- gas-phase reaction InH2I → InHI + H: PBE0-D3(BJ) In-H distance to the leaving ligand in the reactant 1.710 Å, total Wiberg-Mayer bond order to the leaving ligand 0.91, relaxed force constant of the bond that breaks 199 N/m, Bader charge on the leaving ligand in the reactant -0.32 e, electronic dissociation energy to unrelaxed fragments 288 kJ/mol
- gas-phase reaction InH2Me → InHMe + H: PBE0-D3(BJ) In-H distance to the leaving ligand in the reactant 1.732 Å, total Wiberg-Mayer bond order to the leaving ligand 0.92, relaxed force constant of the bond that breaks 183 N/m, Bader charge on the leaving ligand in the reactant -0.38 e, electronic dissociation energy to unrelaxed fragments 301 kJ/mol